Simulation summary

compound  system  theory  remark  result
Rh(111): Zn(C2H5)(acac)* -> Zn(C2H5)* + acac*  acac: acetylacetonate  harmonic transition-state theory on rev-vdW-DF2  this method missed its lab check on barriers  200 °C forward rate constant, log10(k/s⁻¹) 11.2; 300 °C forward rate constant, log10(k/s⁻¹) 11.5; 400 °C forward rate constant, log10(k/s⁻¹) 11.7; log₁₀(k_−1/s⁻¹), reverse step, per site with θ = 1 for each reacting adsorbate, T = 300 °C 11.0; log10 of the probability of reaction per surface impingement from the gas at 300 °C 0.0
conversion of adsorbed Ru(C2H5)F4 and adsorbed hydrogen into adsorbed RuF4 and adsorbed C2H6 on Ru(0001)  -  harmonic transition-state theory on RPBE//rev-vdW-DF2  only an estimate, as no saddle converged  log10 of the forward rate constant in site⁻¹ s⁻¹ at 200 °C and unit coverages 3.9; log10 of the forward rate constant in site⁻¹ s⁻¹ at 300 °C and unit coverages 5.6; log10 of the forward rate constant in site⁻¹ s⁻¹ at 400 °C and unit coverages 6.7; log₁₀(k_−1/s⁻¹), reverse step, per site with θ = 1 for each reacting adsorbate, T = 300 °C 3.7
the reaction CH3* → CH2* + H* on Mo(110)  -  harmonic transition-state theory on rev-vdW-DF2  this method missed its lab check on barriers  200 °C forward rate constant, log10(k/s⁻¹) 7.5; 300 °C forward rate constant, log10(k/s⁻¹) 8.5; 400 °C forward rate constant, log10(k/s⁻¹) 9.2; log₁₀(k_−1/s⁻¹), reverse step, per site with θ = 1 for each reacting adsorbate, T = 300 °C 4.7
Ir(cyclo-C(CH2)CHCHCHCH)* → Ir* + cyclo-C(CH2)CHCHCHCH* on Ir(111)  -  harmonic transition-state theory on optB88-vdW//rev-vdW-DF2  the same calculation in rev-vdW-DF2 missed its lab check on barriers  200 °C forward rate constant, log10(k/s⁻¹) 0.5; 300 °C forward rate constant, log10(k/s⁻¹) 2.4; 400 °C forward rate constant, log10(k/s⁻¹) 3.8; log₁₀(k_−1/s⁻¹), reverse step, per site with θ = 1 for each reacting adsorbate, T = 300 °C 4.4
CH3N(CH3)CH2CHCH2* fragmentation step giving N(CH3)2* + CH2CHCH2* on a θ-CuAl2(001) slab terminated by Al  -  harmonic transition-state theory on rev-vdW-DF2  this method missed its lab check on barriers  200 °C forward rate constant, log10(k/s⁻¹) 4.9; 300 °C forward rate constant, log10(k/s⁻¹) 6.5; 400 °C forward rate constant, log10(k/s⁻¹) 7.6; log₁₀(k_−1/s⁻¹), reverse step, per site with θ = 1 for each reacting adsorbate, T = 300 °C 0.1; log10 of the probability of reaction per surface impingement from the gas at 300 °C 0.0